{"compound": "monoclinic CuScAs2O7", "space_group": "C2, #5", "method": "HSE", "calculated electronic band gap [eV]": 2.13}
{"compound": "Fr3OAt", "space_group": "P63/mmc", "method": "r²SCAN+rVV10", "EFG tensor eigenvalue Vzz for At [×10²¹ V/m²]": -1.49, "ηQ(At)": 0.00}
{"compound": "monoclinic LiFe4CrO8", "space_group": "C2/m, #12", "method": "r²SCAN+U shifted to the HSE06 gap", "photon energy hν at the 1 per micron onset of direct absorption [eV]": 3.23, "calculated excess of the optical onset over the energy gap [eV]": 0.61, "photon energy hν at the 10 per micron onset of direct absorption [eV]": 3.46, "α at 589 nm (direct transitions only) [per μm]": 0.00, "ideal PCE at 0.5 μm absorber thickness (direct transitions only) [%]": 2.1}
{"compound": "tetragonal Sr2LaFe2O7", "space_group": "I4/mmm, #139", "method": "r²SCAN+U", "reflectivity (450 nm) [%]": 17, "reflectivity (550 nm) [%]": 13, "reflectivity (633 nm) [%]": 10, "reflectivity (650 nm) [%]": 8}
{"compound": "hexagonal RuTa3S6", "space_group": "P6322, #182", "method": "r²SCAN", "mean atoms-in-molecules (AIM) basin volume for Ru [Å³]": 14.0, "mean atoms-in-molecules (AIM) basin volume for Ta [Å³]": 13.0, "mean atoms-in-molecules (AIM) basin volume for S [Å³]": 19.7}
{"compound": "rhombohedral TlSmSe2", "space_group": "R-3m, #166", "method": "r²SCAN+rVV10", "remark": "4f levels left out", "pressure coefficient of the band gap dE_g/dP [meV/GPa]": -116, "calculated volume deformation potential of the band gap aV [eV]": 5.17, "B [GPa]": 44.4}
{"compound": "cubic CaRhAs", "space_group": "P213, #198", "method": "r²SCAN", "Ca-3d N(EF) per eV per Ca atom": 0.14, "Rh-4d N(EF) per eV per Rh atom": 0.26, "As-4s N(EF) per eV per As atom": 0.012, "As-4p N(EF) per eV per As atom": 0.21}
{"compound": "rhombohedral ordered Cs0.5Rb0.125K0.375F", "space_group": "R-3m, #166", "method": "r²SCAN shifted to the HSE06 gap", "photon energy hν at the 1 per micron onset of direct absorption [eV]": 7.79, "calculated excess of the optical onset over the energy gap [eV]": 0.26, "photon energy hν at the 10 per micron onset of direct absorption [eV]": 8.50, "α at 589 nm (direct transitions only) [per μm]": 0.00, "ideal PCE at 0.5 μm absorber thickness (direct transitions only) [%]": 0.0}
{"compound": "monoclinic BaAu2GeTe2S2", "space_group": "C2, #5", "method": "r²SCAN+rVV10 shifted to the HSE06 gap", "n (E ∥ b, λ = 589 nm)": 3.14, "refractive index (589 nm, 62° from c)": 3.29, "n (λ = 589 nm, E at 24° to a)": 3.56}
{"compound": "Cs2USe2Br2", "space_group": "I4/mmm", "method": "r²SCAN+rVV10", "absolute local spin moment on U including SOC [μB]": 1.83}
{"compound": "monoclinic Ba3(SeO3)2Br2", "space_group": "C2/c, #15", "method": "r²SCAN", "enthalpy of formation [eV atom⁻¹]": -2.18}
{"compound": "tetragonal Mg2Pt5B", "space_group": "I4mm, #107", "method": "r²SCAN", "lightness (L*)": 81, "CIELAB a*": -2, "color parameter b*": 6, "chroma C*": 6}